{"formula": "am-InGaZnO4", "case": "Ga atom (with a share of the trapped electrons; neighbours O at 1.88, 1.99, 2.09 and 2.11 Å; nearest metal Zn at 2.41 Å; 4.67 Å from the defect) at interstitial H (charge -1; as a hydroxyl; nearest metals Zn at 2.5 Å, Zn at 2.6 Å, In at 2.6 Å, In at 2.8 Å and Ga at 2.9 Å)", "xc": "HSE06 ΔSCF on r2SCAN geometries", "remark": "not checked against measurements; a learned potential made the glass; metals trap two of the electrons, and in HSE06 such forms are almost never as stable as charge +1; includes a lasting rearrangement of the glass; without the cell's charged background, about 0.2 eV higher per unit of positive charge", "ΔBE(Ga 2p) relative to the Ga mean in the defect-free film [eV]": -0.67}